m-hafnium(IV) oxide, Nb_{Hf}–V_{O} complex, O site with 4 Hf ligands, mean bond length 2.20 Å, net spin moment 1 μB when the charge is 0 and 2 μB when it is -1 by HSE (remark: the host also self-traps holes; such values missed their lab check) → emission FWHM at 0 K for hole capture in charge state -1 0.50 eV